First-principles data

formula	symmetry	case	method	remark	result	experiment
Ta2AgAl5	P4/mmm	-	EAM (force field)	-	c11 115.2 GPa; c12 164.0 GPa; c13 91.32 GPa; c33 100.8 GPa; c44 34.39 GPa	-
RbAgGe2	P4/mmm	-	DFT-PBEsol	-	wavenumber of the lowest-lying optical phonon at the Brillouin zone centre (negative if imaginary) -33.67 1/cm	-
Cd2MnS3	P63mc	under biaxial strain of +1% in the (11-20) plane	PET-OMat-S (machine-learned potential)	not the ground state	cell volume per atom 25.0 Å^3/atom	-
Mg2SnO4	Pbam	-	DFT-r2SCAN	-	crystal density 4.948 g/cc; mean nearest-neighbor separation 2.029 Å; unit-cell parameter a 5.148 Å; b-axis length 9.828 Å; c lattice constant 3.069 Å; avg. NN distance at the Mg site (6 neighbors) 2.141 Å	Mg2SnO4 (Fd-3m): density = 4.74 g/cm³